Computed values

## Cl at the Σ9 symmetric tilt GB in bcc W with boundary plane (114) and tilt axis [1-10], interstitial, 2.35 solute atoms per nm²
r²SCAN results
closest Cl-W approach: 2.35 angstrom
Bader charge of the Cl solute: -0.93 e
Δδ_n (normal expansion, relative to clean GB): 0.20 angstrom